DFT results

compound & case & theory & remark & result \\
\hline
R3m-phase InGaZnO4 doped on the In site at P/(P + In) = 11.1 at.% (1.4×10²¹ P atoms/cm³) & gallium and zinc occupying different crystal layers, neutral dopant superlattice, r2SCAN cell parameters of the undoped host, site symmetry m (C_s), SOC excluded & r²SCAN & not checked against measurements; another form is close in energy, and other methods may prefer it & conduction band velocity normalized to the undoped band's at the level one electron per dopant would reach (corrected for the dopant array's band folding) 0.92; Bloch spectral weight of the unfolded CB where E_F would lie if each dopant donated one electron 85 %; site-projected CB weight on P (at the filling level for 1 electron/dopant) 2.1 %; host CB weight on the substitution site before doping (at E_F for one electron per dopant) 3.0 % \\
hexagonal InN (P63mc) in which Ge substitutes for 2.78% of the In (dopant concentration 8.9×10²⁰ cm⁻³) & neutral dopants arranged periodically, fixed undoped r2SCAN cell, without spin-orbit interaction & r²SCAN & not checked against measurements & doped-to-undoped band velocity ratio at the Fermi surface, corrected for supercell band folding 1; spectral weight retained by the unfolded band at E_F 97 %; proportion of the band's wavefunction weight on Ge sites at E = E_F 1.0 %; host band weight on the substitution site before doping (at the Fermi surface) 1.1 % \\
BAs (F-43m) with Si on 6.25% of the B sites (2.3×10²¹ cm⁻³) & periodic array of neutral dopants, at the undoped r2SCAN lattice, no spin-orbit coupling & LAK on r2SCAN geometries & not checked against measurements & doped-to-undoped band velocity ratio at the Fermi surface, corrected for supercell band folding 0.99; spectral weight retained by the unfolded band at E_F 97 %; proportion of the band's wavefunction weight on Si sites at E = E_F 6.8 %; host band weight on the substitution site before doping (at the Fermi surface) 2.7 % \\
R3m-phase InGaZnO4 doped on the Ga site at Y/(Y + Ga) = 11.1 at.% (1.4×10²¹ Y atoms/cm³) & Ga and Zn ordered into separate layers, periodic impurities in the neutral charge state, lattice vectors from r2SCAN before doping, SOC off & TASK on r2SCAN geometries & not checked against measurements & conduction band velocity normalized to the undoped band's at the level one electron per dopant would reach (corrected for the dopant array's band folding) 1; Bloch spectral weight of the unfolded CB where E_F would lie if each dopant donated one electron 94 %; site-projected CB weight on Y (at the filling level for 1 electron/dopant) 1.0 %; host CB weight on the substitution site before doping (at E_F for one electron per dopant) 2.1 % \\